Computed values

Ag2Ba2S2Se [P-1] by HSE06 hybrid DFT → computed widest DOS gap near the Fermi level EF 1.956 eV, computed HOMO-LUMO gap 1.956 eV
Y8As4PSe3 [R-3m], neutral As interstitial (As_i), 32-site supercell, all Δμ = 0 relative to the elemental phases by optPBE-vdW (remark: doubtful: it includes the strain energy of another functional's geometry) → ΔEf 3.6 eV
CuB2C8N8 [C2/m], ultrathin sheet, 2L by r2SCAN+D3(BJ) → net magnetization 0.1 μB/atom
MoTi3(110) slab [Imma], 9.0 Å thick layer by DFT (PBEsol) → E_surf 2.1 J/m^2
Zr6ZnSb2 [P-62m] by optB88-vdW (remark: doubtful: it includes the strain energy of another functional's geometry) → formation energy from the elements -0.5 eV atom⁻¹
Al3Ti4, slab cut parallel to the (0001) plane, ~11 Å thick by r2SCAN meta-GGA (remark: doubtful: the cells may be in different spin or electronic states, so their differences needn't come from the stated change) → WF 4.3 eV
Mn2MgF6(0001) slab [R-3], 10.1 Å thick layer by LDA+U → VBM depth below vacuum 7.6 eV
HfPt2NiSi4 [Pm] by HSE06 hybrid DFT → average DOS within approximately ±0.4 eV of the Fermi level 0.253 states/eV per atom
Cd2Sn3ZnO6 [Cm], neutral O vacancy (next to 1 Cd, 2 Sn and 1 Zn), 24-atom cell, from the pure elements by r2SCAN+rVV10 → ΔEf 3.6 eV
AlCu2Pt4Ru [P4/mmm], neutral Cu vacancy (V_Cu) (next to 8 Pt and 4 Ru), supercell of 32 atoms by SOGGA → average DOS within approximately ±0.4 eV of the Fermi level 0.974 states/eV per atom
RuB2(100) slab [Pmmn], 18.5 Å thick layer by DFT (PBEsol) → E_surf 2.9 J/m^2
Ga2TiZr2(100) slab [P4/mbm], 10.5 Å thick layer by HSE06 hybrid DFT → average DOS within approximately ±0.2 eV of the Fermi level 0.431 states/eV per atom, spin polarization near the Fermi level 11.28 %, highest spin magnetic moment among all atomic sites 1.337 μ_B
BiY8Te4Se3 [R-3m], Br atom occupying a Se lattice site (Br_Se), site fraction 1/6 by r2SCAN meta-GGA → lattice parameter a 8.545 Å, c-axis lattice parameter 21.07 Å, mean dopant–neighbour distance over the 6 closest atoms 3.128 Å, relative change in volume per atom 0.643 %
Hg3S2Se [Cc] by Stillinger-Weber (force field) → lowest zone-centre optic mode frequency (negative when imaginary) 51.14 1/cm
PtRb4As2(11-20) slab [R-3m], 11.6 Å thick layer by r2SCAN meta-GGA → E_surf 0.3 J/m^2
GaGe2Sb [I-42d], neutral Sb-on-Ga antisite defect (Sb_Ga), supercell of 32 atoms by HSE06 hybrid DFT → average DOS within approximately ±0.4 eV of the Fermi level 0.250 states/eV per atom